Calculated properties

GW (G₀W₀@HSE06) predicts that cesium potassium bromide (Cs2KBr3) (P-3m1) has a calculated smallest direct gap of 7.111 eV.
CAM-B3LYP predicts that ilmenite-type calcium tin oxide ([11-20] axis strained uniaxially by -1%) has a calculated smallest direct gap of 8.260 eV, an energy relative to the unstrained cell of 0.766 meV/atom and a uniaxial stress, positive in tension of -1.830 GPa.
HSE06+D3(BJ) gives Lu2PbI2 (R-3m) a calculated smallest direct gap of 1.055 eV.
PBE0 gives PbSiO4 (P2/c) a calculated smallest direct gap of 3.095 eV.
r2SCANh predicts that indium aluminum nitride (InAl3N4) (P3m1) ([0001] axis strained uniaxially by +1%) has a calculated smallest direct gap of 2.410 eV.
evGW@r2SCAN gives CsAlS2 (C2/c) a calculated smallest direct gap of 6.068 eV.
HSE predicts that PMCA copper zinc tin sulfide has a calculated smallest direct gap of 1.050 eV.
GW (G₀W₀@PBEsol) predicts that scandium indium gallium oxide (Sc2InGaO6) (P-3m1) (at 6 GPa) has a calculated smallest direct gap of 3.815 eV.
DD-r2SCANH gives BeCd3Te4 (Pmm2) a calculated smallest direct gap of 2.224 eV.
N12-SX gives In3AlAs3Sb (Pmm2) (at 1 GPa) a calculated smallest direct gap of 0.706 eV.
DD-r2SCANH predicts that CdZn3S3Te (P3m1) has a calculated smallest direct gap of 1.572 eV.
HSE predicts that Al4PAs2Sb (P-42m) (+2.4% uniaxial strain along [110]) has a calculated smallest direct gap of 1.182 eV.